Relaxed structures from a DFT study of interstitial O near the interface of amorphous SiO2 on amorphous InGaZnO4 (model 2)

They can include metastable forms and reference structures, such as a clean host or a free molecule. Learned potentials proposed many of the starting structures, and made any amorphous part.

A periodic cell (Ga20In20O151Si35Zn20, charge -2), relaxed in r2SCAN:
246
Lattice="11 0 0 0 11 0 0 0 26.7144" pbc="T T T"
Zn 9.042 1.582 0.087
O 3.596 9.172 0.141
In 10.943 9.436 0.064
O 6.822 1.413 0.509
Zn 10.934 3.669 0.647
O 6.762 6.627 0.659
O 6.77 9.288 0.905
Zn 5.851 10.935 0.937
O 9.659 10.93 0.888
O 6.915 3.926 1.095
Ga 2.6 10.649 1.143
Zn 2.707 7.751 1.258
O 9.913 8.231 1.383
O 3.772 6.251 1.624
Zn 10.882 6.618 1.62
Zn 2.647 2.692 1.736
In 5.496 5.274 1.772
O 1.472 9.33 1.788
O 4.242 0.067 1.88
O 9.742 2.687 1.925
O 9.255 5.492 1.978
O 1.717 1.065 2.116
O 1.252 4.141 2.055
In 8.463 9.422 2.257
Zn 10.53 0.903 2.41
O 3.992 3.661 2.704
In 8.003 3.443 2.852
O 1.319 6.915 2.91
In 2.744 5.398 3.256
O 7.652 7.888 3.422
O 8.945 0.004 3.531
Ga 4.549 10.242 3.541
O 6.649 2.123 3.623
O 6.805 5.206 3.573
Ga 8.56 6.313 3.577
Ga 1.484 8.621 3.613
In 0.077 3.649 3.711
O 3.395 8.819 3.738
O 6.357 10.278 3.757
Zn 4.814 2.453 4.012
Zn 1.912 0.801 4.162
O 0.231 1.693 4.278
O 3.827 0.708 4.476
Ga 7.351 0.691 4.522
O 9.251 4.107 4.473
O 4.259 6.225 4.518
O 0.854 10.064 4.606
O 9.886 6.865 4.709
Zn 6.887 8.676 5.013
Zn 10.104 0.206 5.139
O 1.577 4.622 5.052
Ga 5.751 5.27 5.184
Ga 3.651 7.763 5.426
O 4.595 3.674 5.598
O 1.703 7.819 5.561
O 8.634 1.382 5.737
O 4.965 9.11 5.889
Ga 2.805 3.674 6.147
O 6.583 6.825 6.12
O 8.185 9.666 6.133
In 0.177 6.363 6.157
O 6.129 1.012 6.301
O 7.035 4.317 6.342
O 2.455 1.851 6.43
In 9.027 3.31 6.437
In 4.229 0.165 6.516
Ga 1.051 9.499 6.452
O 10.98 0.013 6.936
O 3.879 6.895 7.116
Zn 6.076 2.813 7.165
Zn 7.798 0.456 7.331
O 9.499 5.328 7.306
Ga 7.68 5.864 7.283
O 2.635 9.943 7.279
Ga 0.895 1.513 7.424
Zn 5.536 7.891 7.424
O 10.883 3.043 7.46
O 10.817 8.384 7.492
Ga 8.996 8.898 7.54
O 2.814 4.19 7.906
O 7.993 2.351 8.152
O 1.03 6.139 8.206
Ga 2.938 6.019 8.369
O 8.147 7.481 8.368
O 4.376 0.633 8.618
Zn 10.946 4.548 8.679
Zn 3.299 2.526 8.838
O 8.344 10.177 8.806
O 5.369 3.103 8.964
O 7.126 5.308 9.048
O 1.629 1.447 9.128
O 5.386 8.77 9.065
Ga 0.605 7.846 9.227
In 3.506 9.724 9.162
O 2.514 7.788 9.616
Ga 8.563 2.739 9.816
O 4.106 5.772 9.844
Ga 8.671 6.196 9.772
Ga 5.606 4.679 9.891
Zn 9.809 10.607 10.012
O 0.44 9.581 10.082
O 9.902 1.536 10.235
O 9.431 4.409 10.206
In 7.046 8.976 10.236
O 10.293 7.063 10.25
In 5.284 1.373 10.374
Ga 0.647 2.005 10.539
O 3.683 2.654 10.837
O 1.007 3.815 10.88
O 7.314 2.168 11.107
Ga 3.644 7.099 11.148
O 3.451 10.577 11.072
O 7.848 7.142 11.168
O 6.071 10.639 11.306
O 8.71 9.75 11.531
Ga 2.721 3.912 11.651
O 5.88 4.747 11.74
In 1.542 10.106 11.755
Zn 10.526 4.686 11.916
O 5.253 7.855 11.895
O 0.879 1.094 12.115
In 9.633 7.949 12.222
O 2.94 5.68 12.258
O 2.674 8.266 12.338
In 7.63 0.412 12.412
Zn 6.885 3.397 12.665
In 6.656 6.425 12.744
In 4.399 9.661 12.729
O 10.728 6.3 12.88
Zn 1.429 7.018 13.162
O 0.266 9.061 13.319
O 2.612 3.383 13.431
O 6.195 1.833 13.515
O 10.332 3.443 13.627
O 8.057 4.715 13.557
O 8.131 7.571 13.83
O 2.409 10.506 13.828
O 8.951 0.691 13.879
In 0.96 2.087 13.894
O 5.584 10.459 14.207
In 3.464 5.051 14.254
O 5.277 6.18 14.429
Si 1.116 9.837 14.497
Si 9.162 4.073 14.585
Si 5.615 0.974 14.765
O 0.146 0.04 15.039
O 2.144 6.454 15.069
O 4.158 1.522 15.241
Si 9.507 10.95 15.163
Si 8.139 8.079 15.36
O 8.949 9.462 15.372
O 8.301 3.006 15.461
O 4.004 8.191 15.636
Si 5.283 7.2 15.72
O 1.637 2.447 15.752
O 9.851 4.989 15.763
O 6.576 8.125 15.818
O 1.424 8.876 15.76
Si 2.494 7.71 16.04
O 6.588 1.127 16.073
Si 3.162 2.381 16.154
O 3.865 3.957 16.179
O 9.175 0.75 16.52
Si 7.98 1.829 16.511
O 8.825 7.192 16.508
O 5.083 6.193 16.98
Si 9.396 5.81 17.085
Si 4.665 4.703 17.435
O 2.512 7.39 17.611
O 3.183 1.88 17.682
O 5.956 3.858 17.813
O 8.269 5.03 17.947
O 7.987 2.383 18.029
O 10.565 6.177 18.145
O 0.75 0.737 18.407
Si 7.411 3.796 18.532
O 3.692 4.733 18.696
Si 2.038 1.694 18.804
Si 2.604 7.811 19.169
O 1.441 3.125 19.259
O 9.827 9.755 19.262
O 2.998 9.362 19.362
Si 10.855 -0.001 19.558
Si 10.861 6.498 19.716
O 1.186 7.411 19.812
O 2.888 0.96 19.983
O 3.724 6.974 19.966
O 7.332 3.823 20.131
Si 3.812 5.382 20.186
O 9.996 1.101 20.397
O 9.725 7.405 20.444
O 0.071 5.062 20.461
Si 2.555 10.457 20.487
Si 1.241 3.944 20.644
Si 9.309 8.963 20.634
O 0.961 10.359 20.562
O 5.207 5.097 20.871
O 2.594 4.755 21.024
O 7.724 9.031 20.991
Si 6.544 4.403 21.434
Si 9.467 0.558 21.848
O 0.995 2.814 21.76
O 7.846 0.524 21.921
O 9.867 9.939 21.86
O 3.155 10.176 21.931
O 7.43 5.538 22.128
O 5.675 9.928 22.235
Si 7.267 10.013 22.24
O 6.123 3.213 22.423
O 4.566 1.167 22.946
Si 4.367 10.578 22.914
O 10.133 1.47 22.996
Si 0.522 2.295 23.212
O 9.621 5.018 23.421
O 8.85 7.427 23.37
Si 8.259 5.91 23.476
Si 5.249 2.489 23.576
O 7.804 9.702 23.734
O 3.997 3.446 24.042
O 1.515 1.325 24.054
O 0.53 3.583 24.16
O 0.927 6.133 24.268
Si 8.859 8.664 24.433
O 4.065 9.973 24.37
Si 10.811 4.976 24.487
O 7.433 5.625 24.797
O 3.117 7.514 24.824
O 10.279 9.268 24.835
O 6.11 2.124 24.865
Si 2.028 6.464 25.417
Si 4.063 8.712 25.39
O 5.577 8.163 25.497
Si 3.637 3.689 25.6
Si 1.429 1.433 25.691
O 2.785 5.045 25.783
O 8.186 8.111 25.804
O 8.173 3.126 25.94
O 10.345 5.032 26.057
O 2.696 2.437 26.226
O 0.076 2.055 26.272
O 1.646 10.931 26.257
Si 6.576 2.786 26.372
O 5.006 3.651 26.477
Si 6.771 8.033 26.581
In 8.277 5.234 26.664
O 1.284 7.11 26.703

A periodic cell (Ga20In20O151Si35Zn20, charge -2), relaxed in r2SCAN:
246
Lattice="11 0 0 0 11 0 0 0 26.7144" pbc="T T T"
In 8.251 5.684 0.036
O 3.488 8.971 0.067
In 10.982 8.999 0.113
Zn 9.382 1.144 0.165
Zn 10.957 3.671 0.558
O 6.981 4.018 0.563
O 7.662 1.47 0.743
O 5.066 2.066 0.7
O 6.655 6.927 0.722
O 6.841 9.527 0.859
Ga 2.689 10.5 1.047
Zn 6.127 0.401 1.05
O 9.997 10.548 1.066
Zn 2.628 7.519 1.188
O 9.759 7.777 1.359
Zn 3.354 2.212 1.572
O 3.914 6.21 1.694
O 1.516 9.246 1.775
O 4.389 10.799 1.785
O 9.992 2.518 1.895
O 0.904 4.577 2.034
O 8.962 5.179 1.975
O 1.934 0.966 2.076
In 7.958 3.072 2.242
Zn 10.753 6.405 2.309
In 8.5 9.21 2.275
Zn 10.882 0.729 2.368
In 5.709 6.561 2.578
O 1.522 6.949 2.951
O 3.444 3.265 3.165
In 2.752 5.224 3.155
O 7.469 7.546 3.429
O 6.68 1.984 3.492
Ga 4.661 10.197 3.479
O 8.995 10.778 3.544
In 0.018 3.538 3.604
Ga 1.684 8.662 3.59
O 6.689 4.992 3.653
Ga 8.463 5.771 3.726
O 3.57 8.746 3.782
O 6.449 10.11 3.827
Zn 4.93 2.442 4.105
Zn 2.105 0.937 4.175
O 0.318 1.612 4.214
O 9.135 3.953 4.347
O 10.045 6.567 4.333
Ga 7.458 0.59 4.434
O 4.402 6.21 4.442
O 3.988 0.611 4.491
O 1.004 10.041 4.612
Zn 10.22 0.126 5.066
O 1.534 4.615 5.082
Zn 6.919 8.563 5.097
Ga 5.75 5.129 5.318
Ga 3.712 7.68 5.457
O 1.781 7.765 5.595
O 8.71 1.259 5.68
O 4.621 3.624 5.709
In 0.272 6.27 6.003
O 5.04 8.972 6.005
Ga 2.778 3.609 6.104
O 8.268 9.503 6.134
O 6.639 6.704 6.173
O 6.211 0.938 6.3
O 2.432 1.782 6.314
In 9.045 3.209 6.335
O 7.088 4.211 6.417
Ga 1.121 9.451 6.447
In 4.346 0.03 6.506
O 0.014 10.939 6.918
O 9.584 5.292 7.113
O 3.962 6.669 7.069
Zn 6.154 2.686 7.242
Zn 7.887 0.35 7.279
Ga 7.76 5.763 7.323
O 2.703 9.887 7.283
Ga 0.921 1.452 7.383
O 10.872 2.958 7.411
Zn 5.563 7.73 7.504
O 10.882 8.312 7.468
Ga 9.075 8.805 7.57
O 2.783 4.073 7.896
O 8.063 2.254 8.124
O 1.073 6.085 8.191
Ga 2.961 5.895 8.356
O 8.234 7.374 8.384
Zn 10.963 4.509 8.548
O 4.433 0.587 8.607
Zn 3.347 2.454 8.829
O 8.4 10.099 8.799
O 5.417 3.047 9.002
O 1.659 1.403 9.089
O 7.203 5.225 9.09
O 5.422 8.681 9.103
Ga 0.667 7.781 9.205
In 3.552 9.685 9.169
O 2.578 7.738 9.591
Ga 8.625 2.695 9.78
O 4.137 5.699 9.836
Ga 8.732 6.157 9.82
Ga 5.655 4.628 9.911
Zn 9.878 10.564 9.985
O 9.521 4.373 10.142
O 0.512 9.54 10.051
O 9.955 1.492 10.229
O 10.354 7.042 10.271
In 7.091 8.95 10.254
In 5.31 1.324 10.397
Ga 0.703 1.975 10.516
O 3.699 2.588 10.838
O 1.068 3.766 10.91
O 7.377 2.16 11.094
Ga 3.683 7.066 11.124
O 3.51 10.552 11.074
O 7.894 7.117 11.186
O 6.134 10.61 11.313
O 8.772 9.731 11.522
Ga 2.785 3.882 11.652
In 1.585 10.081 11.742
O 5.901 4.722 11.759
Zn 10.607 4.679 11.884
O 5.286 7.822 11.896
O 0.924 1.066 12.1
O 2.975 5.662 12.247
In 9.679 7.933 12.236
O 2.708 8.242 12.319
In 7.71 0.412 12.382
Zn 6.934 3.374 12.66
In 4.432 9.624 12.743
In 6.692 6.404 12.757
O 10.768 6.274 12.89
Zn 1.467 7.006 13.161
O 0.297 9.051 13.312
O 2.677 3.371 13.435
O 6.232 1.803 13.486
O 8.089 4.715 13.546
O 10.364 3.445 13.623
O 8.162 7.58 13.832
O 2.444 10.48 13.82
O 8.988 0.708 13.879
In 0.995 2.092 13.863
In 3.499 5.06 14.247
O 5.603 10.44 14.216
O 5.306 6.194 14.429
Si 1.141 9.833 14.49
Si 9.197 4.083 14.577
Si 5.646 0.962 14.748
O 0.177 0.041 15.033
O 2.18 6.453 15.089
O 4.191 1.518 15.222
Si 9.538 10.968 15.167
Si 8.157 8.101 15.357
O 8.97 9.482 15.374
O 8.325 3.028 15.462
O 4.024 8.205 15.628
O 1.665 2.457 15.723
Si 5.306 7.219 15.715
O 9.874 5.011 15.754
O 6.593 8.152 15.808
O 1.435 8.873 15.756
Si 2.518 7.724 16.05
O 6.617 1.138 16.057
Si 3.194 2.391 16.119
O 3.919 3.958 16.153
O 9.204 0.777 16.52
Si 8 1.849 16.509
O 8.826 7.206 16.507
O 5.111 6.208 16.972
Si 9.41 5.827 17.076
Si 4.672 4.724 17.427
O 2.544 7.461 17.632
O 3.191 1.905 17.652
O 5.947 3.895 17.885
O 8.289 5.039 17.941
O 7.978 2.404 18.03
O 10.577 6.219 18.129
O 0.747 0.755 18.376
Si 7.426 3.821 18.553
O 3.63 4.787 18.632
Si 2.024 1.736 18.752
O 1.403 3.166 19.185
Si 2.608 7.861 19.197
O 9.838 9.775 19.244
O 3.018 9.403 19.436
Si 10.854 0.032 19.538
Si 10.854 6.539 19.702
O 1.177 7.457 19.812
O 2.877 1.036 19.946
O 3.712 6.991 19.985
Si 3.772 5.39 20.139
O 7.383 3.869 20.161
O 9.965 1.13 20.35
O 0.047 5.096 20.434
O 9.708 7.438 20.429
Si 2.558 10.551 20.501
Si 1.205 3.962 20.586
Si 9.294 8.997 20.614
O 0.962 10.431 20.565
O 5.171 5.036 20.775
O 2.56 4.761 20.98
O 7.707 9.065 20.973
Si 6.517 4.449 21.418
O 0.955 2.814 21.679
Si 9.435 0.601 21.804
O 9.848 9.984 21.833
O 7.814 0.559 21.882
O 3.168 10.395 21.955
O 7.273 5.658 22.142
Si 7.25 10.049 22.221
O 5.655 9.973 22.259
O 6.124 3.285 22.453
O 10.075 1.531 22.95
Si 4.386 10.675 22.969
Si 0.482 2.337 23.146
O 4.73 1.224 23.174
O 9.468 4.959 23.316
O 8.815 7.433 23.373
Si 8.172 5.936 23.468
Si 5.233 2.675 23.653
O 7.823 9.746 23.707
O 3.869 3.544 23.933
O 1.474 1.356 23.965
O 0.492 3.664 24.045
O 0.608 6.314 24.104
Si 10.665 5.001 24.387
Si 8.852 8.686 24.41
O 3.989 10.029 24.374
O 3.061 7.549 24.571
O 7.433 5.635 24.838
O 10.265 9.243 24.875
O 6.114 2.61 25.012
Si 1.822 6.651 25.134
Si 3.992 8.7 25.293
Si 3.314 3.908 25.424
O 5.556 8.285 25.409
O 2.346 5.165 25.514
Si 1.419 1.422 25.612
O 8.129 8.15 25.777
O 10.165 4.941 25.945
O 10.984 1.978 26.13
O 2.524 2.602 26.083
O 1.791 10.985 26.195
O 4.591 4.274 26.313
Si 5.809 3.197 26.529
O 1.237 7.307 26.479
Si 6.703 8.279 26.546

A periodic cell (Ga20In20O151Si35Zn20, charge +1, net moment 1 μB), relaxed in r2SCAN:
246
Lattice="11 0 0 0 11 0 0 0 26.7144" pbc="T T T"
In 8.32 5.724 0.041
In 10.926 8.997 0.1
O 6.737 1.41 0.23
O 3.557 9.057 0.166
Zn 8.633 1.042 0.431
O 7.266 3.881 0.539
O 6.687 6.88 0.735
Zn 5.712 0.009 0.92
Zn 10.521 3.796 0.915
O 6.812 9.467 0.856
O 9.705 10.561 1.005
Ga 2.506 10.511 1.129
Zn 2.649 7.562 1.231
O 9.691 7.844 1.375
O 9.452 2.359 1.699
O 3.945 6.244 1.688
Zn 2.303 2.559 1.817
O 1.396 9.179 1.798
O 4.142 0.042 1.868
O 9.112 5.274 2.033
O 1.561 0.862 2.104
O 0.992 4.076 2.143
In 8.432 9.242 2.329
Zn 10.539 0.766 2.444
Zn 10.686 6.607 2.41
In 7.861 3.401 2.63
In 5.706 6.655 2.596
O 1.491 6.853 2.93
O 3.535 3.347 2.977
In 2.838 5.266 3.211
O 6.577 2.001 3.429
O 7.463 7.613 3.459
Ga 4.552 10.248 3.522
O 8.913 10.862 3.539
O 6.749 5.059 3.63
Ga 1.612 8.598 3.647
O 3.512 8.745 3.707
O 6.365 10.17 3.75
Ga 8.49 5.948 3.826
In 0.11 3.648 3.993
Zn 4.788 2.395 4.053
O 0.146 1.643 4.228
Zn 1.899 0.836 4.322
O 9.126 4.048 4.388
O 4.437 6.26 4.416
O 10.072 6.685 4.413
O 3.843 0.623 4.528
Ga 7.332 0.665 4.49
O 0.904 10.028 4.614
O 1.577 4.7 5.136
Zn 6.88 8.657 5.138
Zn 10.061 0.09 5.16
Ga 5.721 5.146 5.34
Ga 3.696 7.715 5.46
O 1.77 7.791 5.544
O 4.558 3.651 5.621
O 8.635 1.358 5.679
O 5.016 9.014 5.947
O 6.627 6.74 6.122
O 8.331 9.561 6.064
O 6.184 0.952 6.24
Ga 2.773 3.642 6.186
In 0.217 6.373 6.177
O 2.316 1.836 6.259
O 7.027 4.232 6.406
In 4.316 0.058 6.541
In 9.012 3.268 6.451
Ga 1.081 9.495 6.471
O 10.979 10.985 6.926
O 3.959 6.666 7.021
O 9.526 5.33 7.084
Zn 7.875 0.417 7.327
Zn 6.138 2.696 7.275
Ga 7.723 5.813 7.321
O 2.686 9.886 7.264
Ga 0.869 1.502 7.421
O 10.891 3.057 7.412
O 10.857 8.328 7.437
Zn 5.543 7.745 7.497
Ga 9.033 8.849 7.575
O 2.781 4.128 7.944
O 8.026 2.294 8.148
O 1.053 6.105 8.203
Ga 2.961 5.982 8.382
O 8.188 7.412 8.35
O 4.411 0.638 8.588
Zn 0.098 4.465 8.758
O 8.365 10.137 8.773
Zn 3.335 2.502 8.881
O 5.389 3.078 9.004
O 5.408 8.772 9.031
O 1.659 1.436 9.081
O 7.194 5.243 9.059
Ga 0.652 7.831 9.236
In 3.522 9.73 9.187
O 2.566 7.754 9.54
Ga 8.597 2.712 9.829
O 4.185 5.787 9.801
Ga 8.713 6.176 9.811
Ga 5.655 4.659 9.917
O 0.496 9.591 10.021
Zn 9.814 10.577 10.03
O 9.961 1.513 10.143
O 9.492 4.391 10.154
O 10.314 7.086 10.232
In 7.007 8.943 10.31
In 5.28 1.361 10.436
Ga 0.69 1.985 10.521
O 1.034 3.824 10.784
O 3.674 2.635 10.851
O 7.35 2.158 11.104
Ga 3.703 7.092 11.132
O 3.479 10.605 11.064
O 7.872 7.121 11.169
O 6.082 10.634 11.299
O 8.713 9.74 11.516
Ga 2.728 3.923 11.647
O 5.905 4.745 11.745
In 1.556 10.121 11.738
O 5.308 7.887 11.85
Zn 10.568 4.672 11.918
O 0.905 1.11 12.102
O 2.984 5.689 12.22
In 9.653 7.951 12.243
O 2.704 8.271 12.271
In 7.61 0.39 12.454
Zn 6.933 3.4 12.67
O 10.779 6.306 12.838
In 6.688 6.418 12.766
In 4.385 9.655 12.763
Zn 1.465 7.046 13.163
O 0.299 9.075 13.285
O 2.573 3.429 13.415
O 6.181 1.853 13.475
O 8.09 4.747 13.518
O 10.346 3.468 13.596
O 8.99 0.73 13.839
O 8.163 7.59 13.817
O 2.446 10.491 13.794
In 0.952 2.104 13.902
O 5.632 10.487 14.165
In 3.467 5.079 14.252
O 5.275 6.233 14.389
Si 1.137 9.859 14.475
Si 9.184 4.109 14.566
Si 5.622 1 14.747
O 0.176 0.082 14.987
O 2.17 6.504 15.064
Si 9.533 10.99 15.135
O 4.16 1.531 15.217
Si 8.163 8.12 15.345
O 8.983 9.498 15.325
O 8.312 3.041 15.424
O 4.02 8.252 15.581
O 1.656 2.482 15.741
O 9.87 5.034 15.73
Si 5.297 7.257 15.682
O 1.424 8.912 15.743
O 6.594 8.177 15.772
O 6.608 1.16 16.036
Si 2.52 7.771 16.033
Si 3.185 2.417 16.132
O 3.904 3.989 16.136
O 9.2 0.794 16.486
Si 7.997 1.865 16.482
O 8.839 7.235 16.495
O 5.1 6.243 16.931
Si 9.418 5.85 17.06
Si 4.677 4.76 17.402
O 2.563 7.52 17.612
O 3.21 1.954 17.668
O 5.953 3.918 17.828
O 8.291 5.064 17.915
O 7.987 2.421 17.996
O 10.591 6.215 18.115
O 0.781 0.792 18.391
Si 7.427 3.838 18.501
O 3.663 4.842 18.631
Si 2.051 1.781 18.775
O 1.427 3.201 19.229
Si 2.6 7.934 19.175
O 9.889 9.783 19.233
O 3.005 9.475 19.43
Si 10.879 0.059 19.536
Si 10.874 6.574 19.676
O 1.157 7.545 19.771
O 2.908 1.098 19.976
O 3.69 7.068 19.979
O 7.378 3.856 20.11
Si 3.823 5.476 20.121
O 9.937 1.136 20.326
O 9.698 7.436 20.406
O 0.126 5.165 20.458
Si 2.577 10.611 20.512
Si 1.278 4.034 20.606
Si 9.305 8.997 20.576
O 0.978 10.523 20.617
O 5.268 5.231 20.725
O 2.66 4.789 20.998
O 7.714 9.064 20.956
Si 6.514 4.443 21.346
Si 9.427 0.584 21.771
O 1.014 2.931 21.76
O 9.846 9.973 21.817
O 7.811 0.542 21.929
O 3.215 10.454 21.964
O 7.376 5.479 22.203
Si 7.276 10.013 22.229
O 5.924 3.246 22.256
O 5.683 9.914 22.343
O 10.108 1.509 22.902
Si 4.409 10.627 23.012
Si 0.507 2.281 23.121
O 4.809 1.147 23.375
O 9.6 4.894 23.425
O 8.871 7.342 23.375
Si 8.266 5.834 23.496
Si 5.317 2.653 23.606
O 7.875 9.679 23.71
O 1.499 1.221 23.901
O 3.996 3.464 24.161
O 0.482 3.424 24.26
O 0.886 5.989 24.292
Si 8.898 8.611 24.379
O 3.912 9.946 24.389
Si 10.762 4.84 24.518
O 6.442 2.77 24.782
O 3.154 7.399 24.796
O 7.505 5.593 24.875
O 10.33 9.114 24.86
Si 2.002 6.415 25.384
O 5.572 8.291 25.436
Si 3.994 8.672 25.372
Si 1.513 1.228 25.507
O 9.968 1.231 25.639
Si 3.494 3.627 25.685
O 8.169 8.11 25.781
O 2.713 5.011 25.909
O 10.197 4.864 26.06
O 0.029 1.852 26.181
O 2.484 2.378 26.172
O 1.647 10.807 26.193
Si 6.307 2.908 26.394
Si 6.738 8.214 26.522
O 1.26 7.168 26.605
O 4.753 3.34 26.681

A periodic cell (Ga20In20O151Si35Zn20, charge -1, net moment 1 μB), relaxed in r2SCAN:
246
Lattice="11 0 0 0 11 0 0 0 26.7144" pbc="T T T"
In 8.24 5.565 0.018
Zn 9.388 1.179 0.08
O 3.474 8.984 0.085
In 10.947 9.017 0.125
O 7.18 3.73 0.537
Zn 10.909 3.64 0.61
O 5.191 1.969 0.681
O 6.663 6.799 0.732
Zn 6.006 0.207 0.802
O 6.752 9.383 0.955
O 9.921 10.598 1.049
Ga 2.621 10.496 1.061
Zn 2.615 7.532 1.189
O 9.781 7.85 1.447
Zn 3.418 2.133 1.548
O 3.921 6.231 1.676
O 9.721 2.465 1.765
O 1.461 9.248 1.79
O 4.328 10.832 1.775
O 8.948 5.284 2.016
O 1.892 0.987 2.071
O 0.847 4.543 2.067
Zn 10.767 6.424 2.303
In 8.482 9.236 2.313
Zn 10.78 0.783 2.371
In 7.963 3.35 2.559
In 5.687 6.616 2.601
O 1.538 6.933 2.94
O 3.507 3.283 3.067
In 2.773 5.215 3.121
O 6.677 1.986 3.433
O 7.442 7.599 3.462
Ga 4.651 10.215 3.462
O 8.976 10.823 3.544
O 6.734 5.023 3.648
Ga 1.671 8.65 3.603
In 0.077 3.589 3.718
Ga 8.474 5.954 3.761
O 3.572 8.749 3.757
O 6.437 10.14 3.819
Zn 4.913 2.428 4.092
Zn 2.062 0.905 4.152
O 0.266 1.625 4.165
O 9.159 4.01 4.365
O 4.424 6.219 4.422
O 10.073 6.639 4.376
O 3.969 0.622 4.476
Ga 7.43 0.623 4.453
O 1.001 10.06 4.606
Zn 10.19 0.128 5.082
O 1.55 4.628 5.074
Zn 6.893 8.626 5.139
Ga 5.749 5.136 5.326
Ga 3.717 7.691 5.444
O 1.788 7.787 5.571
O 8.704 1.307 5.672
O 4.613 3.631 5.671
O 5.035 8.986 6.001
Ga 2.783 3.616 6.116
In 0.27 6.315 6.065
O 8.297 9.538 6.121
O 6.644 6.714 6.157
O 6.218 0.952 6.261
O 2.405 1.793 6.269
In 9.052 3.235 6.378
O 7.081 4.217 6.408
Ga 1.121 9.476 6.445
In 4.34 0.052 6.499
O 0.009 10.961 6.909
O 3.967 6.659 7.038
O 9.579 5.298 7.119
Zn 7.902 0.373 7.286
Zn 6.166 2.686 7.253
Ga 7.758 5.779 7.324
O 2.704 9.904 7.275
Ga 0.926 1.467 7.386
O 10.9 2.991 7.397
O 10.886 8.32 7.45
Zn 5.554 7.725 7.506
Ga 9.074 8.823 7.575
O 2.798 4.09 7.893
O 8.066 2.266 8.13
O 1.073 6.09 8.177
Ga 2.968 5.921 8.357
O 8.232 7.387 8.369
O 4.446 0.603 8.589
Zn 10.983 4.507 8.598
Zn 3.358 2.48 8.843
O 8.397 10.111 8.796
O 5.421 3.058 8.998
O 1.678 1.418 9.078
O 7.206 5.235 9.078
O 5.423 8.698 9.086
Ga 0.671 7.801 9.208
In 3.555 9.703 9.166
O 2.583 7.738 9.561
Ga 8.624 2.696 9.799
O 4.158 5.723 9.819
Ga 8.733 6.166 9.817
Ga 5.663 4.638 9.912
O 0.515 9.559 10.035
Zn 9.863 10.57 10.009
O 9.519 4.378 10.142
O 9.973 1.5 10.194
O 10.352 7.056 10.252
In 7.075 8.95 10.27
In 5.31 1.333 10.403
Ga 0.714 1.981 10.511
O 3.706 2.607 10.837
O 1.069 3.785 10.872
O 7.377 2.153 11.099
Ga 3.697 7.071 11.122
O 3.508 10.567 11.063
O 7.895 7.119 11.18
O 6.123 10.615 11.307
O 8.759 9.734 11.524
Ga 2.776 3.892 11.653
In 1.584 10.092 11.736
O 5.914 4.728 11.751
Zn 10.607 4.671 11.895
O 5.299 7.839 11.883
O 0.931 1.08 12.095
O 2.991 5.667 12.242
In 9.678 7.937 12.24
O 2.711 8.247 12.293
In 7.674 0.399 12.417
Zn 6.942 3.381 12.665
In 4.422 9.631 12.746
In 6.697 6.408 12.761
O 10.78 6.282 12.87
Zn 1.478 7.013 13.159
O 0.306 9.055 13.298
O 2.654 3.381 13.43
O 6.217 1.821 13.487
O 8.097 4.725 13.536
O 10.367 3.455 13.617
O 8.168 7.582 13.827
O 2.453 10.476 13.807
O 9.002 0.719 13.863
In 0.985 2.091 13.874
O 5.624 10.455 14.194
In 3.494 5.056 14.256
O 5.301 6.196 14.418
Si 1.147 9.835 14.482
Si 9.199 4.093 14.575
Si 5.644 0.972 14.752
O 0.184 0.048 15.015
O 2.182 6.463 15.082
O 4.185 1.508 15.231
Si 9.543 10.976 15.155
O 8.325 3.031 15.448
Si 8.163 8.107 15.353
O 8.97 9.492 15.355
O 4.028 8.211 15.618
O 1.665 2.453 15.728
Si 5.307 7.22 15.709
O 1.438 8.88 15.748
O 9.874 5.018 15.752
O 6.597 8.149 15.798
Si 2.523 7.732 16.049
O 6.624 1.142 16.052
Si 3.19 2.384 16.133
O 3.915 3.952 16.154
O 9.212 0.786 16.508
Si 8.007 1.856 16.502
O 8.84 7.22 16.503
O 5.106 6.206 16.961
Si 9.41 5.836 17.076
Si 4.671 4.723 17.426
O 2.548 7.476 17.63
O 3.188 1.901 17.666
O 5.946 3.892 17.88
O 8.278 5.052 17.929
O 7.989 2.413 18.02
O 10.573 6.216 18.136
O 0.746 0.757 18.399
Si 7.427 3.827 18.542
O 3.631 4.792 18.633
Si 2.026 1.734 18.774
O 1.408 3.166 19.204
Si 2.609 7.869 19.199
O 9.838 9.78 19.263
O 3.018 9.409 19.451
Si 10.854 0.033 19.561
Si 10.855 6.542 19.707
O 1.177 7.462 19.81
O 2.877 1.035 19.971
O 3.713 6.997 19.983
Si 3.776 5.398 20.137
O 7.387 3.87 20.151
O 9.969 1.125 20.387
O 0.054 5.102 20.447
O 9.709 7.436 20.441
Si 2.556 10.548 20.522
Si 1.214 3.971 20.597
Si 9.295 8.995 20.626
O 0.961 10.428 20.589
O 5.18 5.05 20.771
O 2.572 4.767 20.989
O 7.706 9.068 20.981
Si 6.518 4.441 21.404
O 0.965 2.831 21.702
Si 9.453 0.585 21.842
O 7.833 0.553 21.942
O 9.85 9.964 21.861
O 3.153 10.383 21.986
O 7.284 5.63 22.154
O 5.652 10.004 22.249
Si 7.248 10.042 22.234
O 6.111 3.268 22.427
O 10.113 1.506 22.988
Si 4.382 10.674 22.98
O 4.684 1.233 23.202
Si 0.508 2.333 23.162
O 9.466 4.916 23.355
O 8.819 7.383 23.428
Si 8.167 5.893 23.486
Si 5.236 2.675 23.641
O 7.783 9.683 23.72
O 1.518 1.372 23.987
O 3.915 3.587 23.986
O 0.51 3.646 24.088
O 0.626 6.272 24.143
Si 10.669 4.973 24.414
Si 8.825 8.658 24.438
O 4.037 10.012 24.398
O 3.039 7.548 24.599
O 7.4 5.578 24.845
O 10.234 9.235 24.9
O 6.149 2.597 24.986
Si 1.823 6.633 25.178
Si 3.983 8.685 25.315
Si 3.372 3.916 25.484
O 5.529 8.207 25.461
Si 1.461 1.436 25.627
O 2.404 5.172 25.602
O 8.12 8.118 25.821
O 10.165 4.923 25.976
O 2.602 2.581 26.122
O 0.039 2.006 26.172
O 1.776 10.978 26.193
O 4.667 4.231 26.396
O 7.602 0.758 26.487
Si 5.87 3.135 26.512
O 1.209 7.301 26.508
Si 6.69 8.17 26.576
